BiSb<sub>3</sub>Te<sub>6</sub> (space group R-3m, no. 166)
functional: r²SCAN+rVV10
1D u<sub>rms</sub>(Bi) at 298 K: 0.126 Å
1D u<sub>rms</sub>(Sb) at 298 K: 0.131 Å
1D u<sub>rms</sub>(Te) at 298 K: 0.115 Å

AgInZrS4 (space group Imma)
functional: r²SCAN
1D u<sub>rms</sub>(Ag) at 298 K: 0.137 Å
1D u<sub>rms</sub>(In) at 298 K: 0.126 Å
1D u<sub>rms</sub>(Zr) at 298 K: 0.124 Å
1D u<sub>rms</sub>(S) at 298 K: 0.106 Å

Sc<sub>2</sub>SeS<sub>2</sub> (space group Immm, no. 71)
functional: r²SCAN
1D u<sub>rms</sub>(Sc) at 298 K: 0.087 Å
1D u<sub>rms</sub>(Se) at 298 K: 0.117 Å
1D u<sub>rms</sub>(S) at 298 K: 0.086 Å

Na<sub>2</sub>NiO<sub>2</sub> (space group Cmc2<sub>1</sub>, no. 36)
functional: r²SCAN+U
1D u<sub>rms</sub>(Na) at 298 K: 0.105 Å
1D u<sub>rms</sub>(Ni) at 298 K: 0.074 Å
1D u<sub>rms</sub>(O) at 298 K: 0.092 Å

K2ZnF4 (space group I4/mmm)
functional: r²SCAN
1D u<sub>rms</sub>(K) at 298 K: 0.124 Å
1D u<sub>rms</sub>(Zn) at 298 K: 0.088 Å
1D u<sub>rms</sub>(F) at 298 K: 0.130 Å

V<sub>3</sub>MoS<sub>8</sub> (space group Cm, no. 8)
functional: r²SCAN+rVV10
1D u<sub>rms</sub>(V) at 298 K: 0.077 Å
1D u<sub>rms</sub>(Mo) at 298 K: 0.072 Å
1D u<sub>rms</sub>(S) at 298 K: 0.083 Å

Sr₂YMn₃O₈ (space group No. 123)
functional: r²SCAN+U
1D u<sub>rms</sub>(Sr) at 298 K: 0.082 Å
1D u<sub>rms</sub>(Y) at 298 K: 0.068 Å
1D u<sub>rms</sub>(Mn) at 298 K: 0.060 Å
1D u<sub>rms</sub>(O) at 298 K: 0.089 Å

thallium fluorosilicate (Tl<sub>2</sub>SiF<sub>6</sub>) (space group Fm-3m, no. 225)
functional: r²SCAN
1D u<sub>rms</sub>(Tl) at 298 K: 0.178 Å
1D u<sub>rms</sub>(Si) at 298 K: 0.154 Å
1D u<sub>rms</sub>(F) at 298 K: 0.191 Å

Sr3B2S6 (space group C2/c)
functional: r²SCAN
1D u<sub>rms</sub>(Sr) at 298 K: 0.108 Å
1D u<sub>rms</sub>(B) at 298 K: 0.103 Å
1D u<sub>rms</sub>(S) at 298 K: 0.109 Å

BaPd<sub>2</sub>As<sub>2</sub> (space group I4/mmm, no. 139)
functional: r²SCAN
1D u<sub>rms</sub>(Ba) at 298 K: 0.089 Å
1D u<sub>rms</sub>(Pd) at 298 K: 0.097 Å
1D u<sub>rms</sub>(As) at 298 K: 0.089 Å

BaCo<sub>2</sub>Si<sub>2</sub>O<sub>7</sub> (space group C2/c, no. 15)
functional: r²SCAN+U
1D u<sub>rms</sub>(Ba) at 298 K: 0.098 Å
1D u<sub>rms</sub>(Co) at 298 K: 0.089 Å
1D u<sub>rms</sub>(Si) at 298 K: 0.077 Å
1D u<sub>rms</sub>(O) at 298 K: 0.104 Å

ordered In<sub>0.75</sub>Al<sub>0.25</sub>N (space group Cm, no. 8)
functional: r²SCAN
1D u<sub>rms</sub>(In) at 298 K: 0.069 Å
1D u<sub>rms</sub>(Al) at 298 K: 0.066 Å
1D u<sub>rms</sub>(N) at 298 K: 0.072 Å